First-principles data

MnTa2O6 (P42/mnm), on the lattice of MgTa2O6
functional: PBEsol
remark: doubtful
calculated bandgap: 0.7 eV

Sc₂PtPdBi₂ intermetallic (R3m)
functional: WC
calculated bandgap: 0.0 eV